Calculated properties

We ran r²SCAN on an In atom (bonded to 6 O; to 5 O without the defect; 3.58 Å from the defect) at interstitial H (charge -1; as a hydroxyl; nearest metals In at 2.4 Å, Zn at 2.5 Å, Zn at 2.5 Å, In at 2.6 Å and Zn at 3.4 Å) in In-Zn-O in the amorphous phase (In:Zn at. ratio 1:2) (remark: not checked against measurements; a learned potential made the glass; it may ionize in a larger cell; metals trap two of the electrons, and in HSE06 such forms are almost never as stable as charge +1; without the cell's charged background, about 0.2 eV higher per unit of positive charge; with the core hole its sign may differ) and found that its initial-state In 1s core-level shift (CLS) from the mean In binding energy in the defect-free film is -0.11 eV and its In 1s binding energy shift in the initial-state approximation, relative to the same atom without the defect is -0.27 eV.